DFT results

Crystal & Space group & System & Functional & Remark & Result & expt. \\
\hline
α-quartz SiO2 & P3221 & interstitial Ir, net spin 2 μB at charge +1 and 1 μB at charge 0, in a metastable form at charge +1 & hybrid DFT (HSE06) & - & donor level (1+/0) above E_v 4.02 eV; donor ionization energy (1+/0) 3.80 eV & - \\
InGaZnO4 & P2/m & Se on O's site, with its cations ordered, on the O site with 2 Ga + 2 Zn neighbours at a mean 2.03 Å, net spin 1 μB at charge +3 and 0 μB at charge +2, in a metastable form at charge +3 & HISS & one charge is never the lowest (negative U); this method missed its lab check & triple donor level (3+/2+) above E_v 0.31 eV; triple donor level (3+/2+) below E_c 3.74 eV & - \\
hexagonal BN & - & silicon atom occupying a boron lattice site & DD-RSH-CAM & this method missed its lab check & donor level (1+/0) above E_v 4.35 eV; donor ionization energy (1+/0) 2.38 eV; acceptor ionization energy (0/1-) 4.62 eV; acceptor level (0/1-) below E_c 2.11 eV & BN (h-BN, P63/mmc): defect level below the conduction band 1.2 eV (film, for Si, donor, approximate, measured above 700 K, temperature-dependent resistivity); BN (hexagonal, P63/mmc): defect level below the conduction band 1.2 eV (film, for Si, donor, measured above 700 K, temperature-dependent resistivity) \\
4H-CSi & P6₃mc & cobalt atom occupying a silicon lattice site, charge-state-specific ground-state geometry & HSEsol & the spin is unsure; not checked against measurements & double acceptor level (1-/2-) above E_v 1.93 eV; shift per unit pressure of the (-1/-2) defect level measured from the valence band edge, E_T − E_V 9 meV/GPa; d[E_C − ε(-1/-2)]/dP -7 meV/GPa & - \\
an adatom of Se on free-standing monolayer SnSe (puckered) & - & - & hybrid DFT (HSE06) & such values missed their lab check & transition level (2+/0) above E_v -0.07 eV; transition level (2+/0) below E_c 1.67 eV; ε(+2/0) vs. vacuum -4.84 eV; transition level (0/2-) above E_v 1.09 eV; transition level (0/2-) below E_c 0.51 eV; ε(0/-2) vs. vacuum -3.69 eV & - \\
tungsten interstitial embedded in the layer of an unsupported 2H-WSe₂ monolayer & - & - & rev-vdW-DF2 & the same atoms are lower as another defect; such values missed their lab check & donor level (1+/0) above E_v 0.25 eV; donor ionization energy (1+/0) 1.35 eV; ε(+1/0) vs. vacuum -5.06 eV; acceptor ionization energy (0/1-) 1.58 eV; acceptor level (0/1-) below E_c 0.01 eV; ε(0/-1) vs. vacuum -3.73 eV & - \\
zincblende Si₀.₅Ge₀.₅ & F4̄3m & niobium atom occupying a silicon lattice site, chemically ordered alloy, total spin moment of 0 μ_B in the +1 charge state and 1 μ_B in the 0 charge state & DD-r2SCAN & - & donor level (1+/0) above E_v 0.00 eV; donor ionization energy (1+/0) 1.10 eV & - \\
Si-I & - & interstitial hydrogen atom, μ_tot(q = +1) = 0 μB, μ_tot(q = 0) = 1 μB & DFT (r2SCAN) & one charge is never the lowest (negative U); this method missed its lab check & donor level (1+/0) above E_v 0.62 eV; donor ionization energy (1+/0) 0.16 eV & Si (Fd-3m): defect level below the conduction band 0.16 eV (for H, donor, isolated interstitial hydrogen) \\
baddeleyite (O₂Zr) & - & silicon atom occupying a zirconium lattice site, M_tot = 0 μ_B at q = 0, M_tot = 1 μ_B at q = -1, metastable state at q = -1 & hybrid DFT (HSE06) & - & acceptor ionization energy (0/1-) 5.16 eV; acceptor level (0/1-) below E_c 0.13 eV & - \\
interstitial O in amorphous In-Ga-Zn-O with an In:Ga:Zn atomic ratio of 2:3:1 & - & peroxo species when q = 0, r(O–In) = 2.11, 2.17 Å and, for the partner atom, r(O′–In) = 2.12, 2.12 Å & DFT (r2SCAN) & a learned potential made the glass; not checked against measurements, and a related check on crystals missed; one site in one model & transition level (0/2-) above E_v 0.26 eV & - \\
α-Ge & - & substitutional oxygen, charge-state-specific ground-state geometry & DD-r2SCAN & - & acceptor ionization energy (0/1-) 0.25 eV; shift per unit pressure of the (0/-1) defect level measured from the valence band edge, E_T − E_V 14 meV/GPa; d[E_C − ε(0/-1)]/dP 34 meV/GPa & Ge (Fd-3m): defect level above the valence band 0.3 eV (for O, acceptor (0/-), substitutional) \\
sinoite (N₂OSi₂) & - & gallium atom occupying a silicon lattice site & hybrid DFT (HSE06) & a lower state may be missing; a charge may not be stable; the host's gap may be too narrow; not checked against measurements & donor level (1+/0) above E_v 0.07 eV; donor ionization energy (1+/0) 6.53 eV & - \\
monoclinic HfO₂ & - & manganese atom occupying a hafnium lattice site, μ_tot(q = 0) = 3 μB, μ_tot(q = -1) = 4 μB & DFT (r2SCAN) & this method missed its lab check & acceptor ionization energy (0/1-) 1.78 eV; acceptor level (0/1-) below E_c 2.81 eV & - \\
ordered In₀.₇₅Al₀.₂₅As & P4̄3m & nickel atom occupying an indium lattice site, chemically ordered alloy & hybrid DFT (HSE06) & spin-orbit coupling matters here, and is left out; less sure for a partly filled d or f shell; this method missed its lab check & acceptor ionization energy (0/1-) 0.07 eV; acceptor level (0/1-) below E_c 0.97 eV & - \\
α-GaN & - & interstitial gold atom, charge-state-specific ground-state geometry & hybrid DFT (HSE06) & not checked against measurements & double donor level (2+/1+) above E_v 0.04 eV; shift per unit pressure of the (+2/+1) defect level measured from the valence band edge, E_T − E_V -11 meV/GPa; d[E_C − ε(+2/+1)]/dP 49 meV/GPa & - \\
substitutional nitrogen impurity (N_O) in an amorphous oxide of In and Ga in the atomic ratio 1:2 & - & where the host O had one 1.84 Å bond to Ga and two bonds to In of 2.11 and 2.19 Å & hybrid DFT (HSE06) & a learned potential made the glass; not checked against measurements, and a related check on crystals missed; one site in one model; includes a lasting rearrangement of the glass & transition level (1+/1-) above E_v 2.15 eV & - \\
cubic BP & - & interstitial ruthenium atom & r2SCAN with HSE06 band edges & a lower state may be missing; less sure for a partly filled d or f shell & donor level (1+/0) above E_v 0.78 eV; donor ionization energy (1+/0) 1.19 eV; acceptor ionization energy (0/1-) 1.71 eV; acceptor level (0/1-) below E_c 0.25 eV & - \\
W adatom on free-standing monolayer 2H-MoS₂ & - & - & dielectric-dependent range-separated hybrid r2SCAN & the same atoms are lower as another defect; such values missed their lab check & donor level (1+/0) above E_v 1.09 eV; donor ionization energy (1+/0) 1.66 eV; ε(+1/0) vs. vacuum -5.57 eV; acceptor ionization energy (0/1-) 2.27 eV; acceptor level (0/1-) below E_c 0.49 eV; ε(0/-1) vs. vacuum -4.39 eV & - \\
Sn-for-Si substitution in a freestanding monolayer of WSi₂N₄ & - & - & dielectric-dependent range-separated hybrid r2SCAN & an unsure charge correction; such values missed their lab check & double acceptor level (1-/2-) above E_v 2.01 eV; double acceptor level (1-/2-) below E_c 1.25 eV; ε(-1/-2) vs. vacuum -3.78 eV & - \\
N on O's site in amorphous In-Ga-Zn oxide (In:Ga:Zn = 2:1:2) & - & at an O site originally bonded to Zn at 2.03 Å, Zn at 2.08 Å, In at 2.11 Å, In at 2.25 Å & hybrid DFT (HSE06) & a learned potential made the glass; not checked against measurements, and a related check on crystals missed; one site in one model & transition level (1+/1-) above E_v 1.68 eV & - \\
antimony ad-atom on a free-standing InSe sheet one layer thick & - & - & dielectric-dependent range-separated hybrid r2SCAN & the defect holds the carrier little better than the perfect sheet does; such values missed their lab check & double donor level (2+/1+) above E_v 0.16 eV; double donor level (2+/1+) below E_c 3.02 eV; ε(+2/+1) vs. vacuum -6.79 eV & - \\
free-standing 1T-HfS₂ monolayer with S at the Hf site & - & - & rev-vdW-DF2 & such values missed their lab check & transition level (2+/0) above E_v -0.67 eV; transition level (2+/0) below E_c 1.90 eV; ε(+2/0) vs. vacuum -7.19 eV; transition level (0/2-) above E_v 1.33 eV; transition level (0/2-) below E_c -0.10 eV; ε(0/-2) vs. vacuum -5.19 eV & - \\
2H-MoSe₂ & - & boron atom occupying a selenium lattice site & hybrid DFT (HSE06) & - & acceptor ionization energy (0/1-) 0.23 eV; acceptor level (0/1-) below E_c 1.19 eV & - \\
cubic diamond (C) & - & interstitial titanium atom & r2SCAN with HSE06 band edges & a lower state may be missing; not converged with the cell's size; less sure for a partly filled d or f shell; an unsure finite-size correction; the host's gap may be too narrow & double donor level (2+/1+) above E_v 0.58 eV; double donor level (2+/1+) below E_c 4.71 eV & - \\